Task: estimate the r²SCAN result for Ag4Au5In intermetallic (space group P4/mmm).
Answer: ⟨q_Bader⟩(Ag) 0.22 e, ⟨q_Bader⟩(Au) -0.34 e and ⟨q_Bader⟩(In) 0.83 e

Task: estimate the r²SCAN+rVV10 result for Sn6Te5S (space group C2/m).
Answer: ⟨q_Bader⟩(Sn) 0.75 e, ⟨q_Bader⟩(Te) -0.69 e and ⟨q_Bader⟩(S) -1.01 e

Task: estimate the r²SCAN result for AmCu2 intermetallic (space group P6/mmm).
Answer: ⟨q_Bader⟩(Am) 1.15 e and ⟨q_Bader⟩(Cu) -0.58 e

Task: estimate the r²SCAN result for FePt2Cu2 (space group C2/m).
Answer: ⟨q_Bader⟩(Fe) 0.85 e, ⟨q_Bader⟩(Pt) -0.64 e and ⟨q_Bader⟩(Cu) 0.22 e

Task: estimate the r²SCAN+rVV10 result for Cs2KLaBr6 (cesium potassium lanthanum bromide) (space group P21/c).
Answer: ⟨q_Bader⟩(Cs) 0.86 e, ⟨q_Bader⟩(K) 0.84 e, ⟨q_Bader⟩(La) 2.01 e and ⟨q_Bader⟩(Br) -0.76 e

Q: What does r²SCAN give for LaGaAl intermetallic (space group Pnma)?
A: The ⟨q_Bader⟩(La) is 1.27 e, the ⟨q_Bader⟩(Ga) is -1.63 e and the ⟨q_Bader⟩(Al) is 0.36 e.

Task: estimate the r²SCAN result for InTa2F11 (indium tantalum fluoride) (space group Ibam).
Answer: ⟨q_Bader⟩(In) 1.02 e, ⟨q_Bader⟩(Ta) 3.28 e and ⟨q_Bader⟩(F) -0.69 e

Q: What does r²SCAN give for Sc10Ge3Si3 (space group P-62m)?
A: The ⟨q_Bader⟩(Sc) is 1.38 e, the ⟨q_Bader⟩(Ge) is -2.18 e and the ⟨q_Bader⟩(Si) is -2.26 e.

Task: estimate the r²SCAN result for Ta2CoP (space group Amm2).
Answer: ⟨q_Bader⟩(Ta) 1.16 e, ⟨q_Bader⟩(Co) -0.85 e and ⟨q_Bader⟩(P) -1.48 e

Task: estimate the r²SCAN result for Zr2Pd9Ga intermetallic (space group P4/mmm).
Answer: ⟨q_Bader⟩(Zr) 1.82 e, ⟨q_Bader⟩(Pd) -0.48 e and ⟨q_Bader⟩(Ga) 0.65 e

Q: What does r²SCAN give for CoRhTe4 (cobalt rhodium telluride) (space group P21/c)?
A: The ⟨q_Bader⟩(Co) is 0.32 e, the ⟨q_Bader⟩(Rh) is -0.16 e and the ⟨q_Bader⟩(Te) is -0.04 e.

Task: estimate the r²SCAN result for β-Nb2C.
Answer: ⟨q_Bader⟩(Nb) 0.99 e and ⟨q_Bader⟩(C) -1.98 e

Task: estimate the r²SCAN result for Nd2Al3Ge4 (neodymium aluminum germanide) (space group Cmce).
Answer: ⟨q_Bader⟩(Nd) 1.45 e, ⟨q_Bader⟩(Al) 1.38 e and ⟨q_Bader⟩(Ge) -1.76 e

Task: estimate the r²SCAN result for LaPt2In intermetallic (space group Amm2).
Answer: ⟨q_Bader⟩(La) 1.60 e, ⟨q_Bader⟩(Pt) -1.10 e and ⟨q_Bader⟩(In) 0.60 e

Task: estimate the r²SCAN result for GdAg2 (space group I4/mmm).
Answer: ⟨q_Bader⟩(Gd) 1.51 e and ⟨q_Bader⟩(Ag) -0.75 e

Q: What does r²SCAN give for Ti6VZn5 intermetallic (space group Cmmm)?
A: The ⟨q_Bader⟩(Ti) is 1.03 e, the ⟨q_Bader⟩(V) is -0.50 e and the ⟨q_Bader⟩(Zn) is -1.14 e.

Q: What does r²SCAN+rVV10 give for C10H18N2O6 (space group P21)?
A: The ⟨q_Bader⟩(C) is 0.57 e, the ⟨q_Bader⟩(H) is 0.24 e, the ⟨q_Bader⟩(O) is -1.27 e and the ⟨q_Bader⟩(N) is -1.17 e.

Q: What does r²SCAN give for ZrTi2Pd4As4 (zirconium titanium palladium arsenide) (space group Pm)?
A: The ⟨q_Bader⟩(Zr) is 1.73 e, the ⟨q_Bader⟩(Ti) is 1.46 e, the ⟨q_Bader⟩(Pd) is -0.44 e and the ⟨q_Bader⟩(As) is -0.72 e.

Task: estimate the r²SCAN result for ScCoBC (space group P4/nmm).
Answer: ⟨q_Bader⟩(Sc) 1.79 e, ⟨q_Bader⟩(Co) 0.02 e, ⟨q_Bader⟩(B) 0.43 e and ⟨q_Bader⟩(C) -2.25 e

Task: estimate the r²SCAN result for CaIr2GaAs (calcium iridium gallium arsenide) (space group P4/nmm).
Answer: ⟨q_Bader⟩(Ca) 1.43 e, ⟨q_Bader⟩(Ir) -0.96 e, ⟨q_Bader⟩(Ga) 0.52 e and ⟨q_Bader⟩(As) -0.03 e

Task: estimate the r²SCAN+rVV10 result for OsC3O3I2 (space group C2/m).
Answer: ⟨q_Bader⟩(Os) 0.96 e, ⟨q_Bader⟩(C) 1.05 e, ⟨q_Bader⟩(O) -1.16 e and ⟨q_Bader⟩(I) -0.30 e

Task: estimate the r²SCAN result for Co5Ge3 (space group C2/c).
Answer: ⟨q_Bader⟩(Co) -0.03 e and ⟨q_Bader⟩(Ge) 0.05 e

Task: estimate the r²SCAN result for AcAg2InF8 (actinium silver indium fluoride) (space group P2/m).
Answer: ⟨q_Bader⟩(Ag) 0.81 e, ⟨q_Bader⟩(In) 2.20 e, ⟨q_Bader⟩(Ac) 2.49 e and ⟨q_Bader⟩(F) -0.79 e

Task: estimate the r²SCAN+rVV10 result for Ba8Bi4H2O (space group I4/mmm).
Answer: ⟨q_Bader⟩(Ba) 1.29 e, ⟨q_Bader⟩(Bi) -1.84 e, ⟨q_Bader⟩(O) -1.48 e and ⟨q_Bader⟩(H) -0.74 e